According to harmonic transition-state theory on optB88-vdW//rev-vdW-DF2, RuO4* → RuO3* + O* on Ru(0001) precovered with 7.9 NH/nm² (surface cell area 1.02 nm²) (remark: the same calculation in rev-vdW-DF2 missed its lab check on clean surfaces' barriers; the layer rearranges into a higher form than its reference, and a lower one may exist; an adsorbed state may be short-lived; may be too fast, as any rise to the separated fragments isn't counted) has a log10 of the forward rate constant in s⁻¹ (200 °C) of 13.0, a log10 of the forward rate constant in s⁻¹ (300 °C) of 13.1 and a log10 of the forward rate constant in s⁻¹ (400 °C) of 13.1.

According to harmonic transition-state theory on r2SCAN+rVV10//rev-vdW-DF2, the reaction MoCpN(CO)* → MoN(CO)* + (Cp)* on Mo(110) (remark: the same calculation in rev-vdW-DF2 missed its lab check on barriers; only an estimate, as no saddle converged) has a log10 of the forward rate constant in s⁻¹ (200 °C) of -2.5, a log10 of the forward rate constant in s⁻¹ (300 °C) of 0.1, a log10 of the forward rate constant in s⁻¹ (400 °C) of 1.9 and a log10 of the backward rate constant in s⁻¹ (300 °C, per site at unit coverages) of 3.2.